DFT results

Q: What does transition-state theory on rev-vdW-DF2//r2SCAN+rVV10 give for the reaction O-[C4H12NSi]* + Hf(NEtMe)4 → O-Hf(NEtMe)3* + [C4H12NSi]NEtMe (Hf(NEtMe)4 = tetrakis(ethylmethylamido)hafnium) at a full inhibitor layer of bis(dimethylamino)dimethylsilane (bound by SiMe2(NMe2)2 + H* → SiC4H12N* + C2H7N; 2.1 per nm²), less one molecule per cell, on amorphous SiO₂ surface with an OH density of 4.1 nm⁻² (1.45 nm² slab cell, gas phase at 10 Pa) (remark: not checked against measurements; one patch of a glass that a learned potential made; the reference layer relaxed to a lower form; the slab has a lower form; with estimated vibrations)?
A: The base-10 logarithm of the per-site net rate in s⁻¹ at 150 °C, assuming no competing reactions is -20.1, the base-10 logarithm of the per-site net rate in s⁻¹ at 250 °C, assuming no competing reactions is -16.9 and the base-10 logarithm of the per-site net rate in s⁻¹ at 350 °C, assuming no competing reactions is -14.7.